DFT results

Zn4Se2STe (I-42m) / HSE06 / calculated minimum direct band gap: 2.401 eV
neon (Im-3m) / revPBE0 / calculated minimum direct band gap: 15.75 eV [measured: Ne (solid, Fm-3m): band gap 21.58 eV]
CaIn2I4 (C2/m) / HSEsol / calculated minimum direct band gap: 2.946 eV
SbSeCl (P63mc) / HSE06+D3 / calculated minimum direct band gap: 1.618 eV / VRH shear modulus G: 10.99 GPa / VRH Young's modulus: 27.70 GPa / C$_{11}$: 62.51 GPa / C$_{12}$: 21.04 GPa / C$_{13}$: 6.97 GPa
C$_2$H$_2$Cl$_4$ (P2$_1$/c), external pressure of 1 GPa / rVV10 / calculated minimum direct band gap: 4.734 eV
Pb$_4$STe$_3$ (R-3m), +3% (0001) biaxial strain / r2SCAN / calculated minimum direct band gap: 0.707 eV
Pb$_3$Zn$_2$STe$_4$ (R3m) / r2SCAN / calculated minimum direct band gap: 1.177 eV
CaPb$_2$Te$_3$ (Immm), -0.5% axial strain in the [010] direction / PBEsol / calculated minimum direct band gap: 1.304 eV
vacancy-ordered double perovskite rubidium hexachloroplatinate (Fm-3m), +0.5% (001) biaxial strain / evGW0@r2SCAN / calculated minimum direct band gap: 4.823 eV
As2SO5 (Cm), at 5 GPa / HSE06 / calculated minimum direct band gap: 4.146 eV
SiC$_2$N$_4$ (Pn-3m), +1.2% (111) biaxial strain / r2SCAN+rVV10 / calculated minimum direct band gap: 4.766 eV
LuBiO$_4$ (P2$_1$/c), +1% axial strain in the [001] direction / PBE0 / calculated minimum direct band gap: 3.145 eV
Ag$_2$HfWO$_6$ (Fm-3m) / PBEsol / calculated minimum direct band gap: 1.752 eV
Ge$_2$Te$_5$ (C2/m), [100], [010] shear strain component = +5.4% / LDA / calculated minimum direct band gap: 0.271 eV
C$_{10}$H$_6$Cl$_2$N$_4$ (P-1) / DD-PBE0 / calculated minimum direct band gap: 3.819 eV
BaSrAl$_2$F$_{10}$ (C2), at the lattice parameters of BaSrGa$_2$F$_{10}$ / sX-LDA / calculated minimum direct band gap: 8.776 eV